Simulation summary

SevenNet-0 (machine-learned potential) predicts that Ti8Al5Ga (Immm) has a shear modulus (Hill average) of 36.79 GPa, a Young's modulus (Hill average) of 99.59 GPa, a highest zone-centre vibration of the computed cell of 463.0 cm⁻¹, an energy of mixing from Ti4Al3 and Ti4Ga3 in the P6/mmm structure of -5.872 meV/atom, a Poisson's ratio (Hill average) of 0.353 and a longitudinal speed of sound in a polycrystal of 6.220 km/s. MACE-MPA-0 (machine-learned potential) predicts that Hf3ZrO (Pm-3m) has a shear modulus (Hill average) of 52.79 GPa, a Young's modulus (Hill average) of 138.7 GPa, an elastic constant C11 of 156.4 GPa, an elastic constant C12 of 107.3 GPa, an elastic constant C44 of 87.61 GPa and a Poisson's ratio (Hill average) of 0.313. DFT-PBEsol predicts that CaBiO2I (Cmcm) has a shear modulus (Hill average) of 21.83 GPa, a Young's modulus (Hill average) of 56.45 GPa, a Poisson's ratio (Hill average) of 0.293, a longitudinal speed of sound in a polycrystal of 3.398 km/s and a transverse speed of sound in a polycrystal of 1.840 km/s. PET-OMat-S (machine-learned potential) gives Mg3CuAl3Ge2 (P-62m) a shear modulus (Hill average) of 33.79 GPa, a Young's modulus (Hill average) of 87.19 GPa, an elastic constant C11 of 120.8 GPa, an elastic constant C12 of 57.53 GPa, an elastic constant C13 of 37.81 GPa and an elastic constant C33 of 117.8 GPa.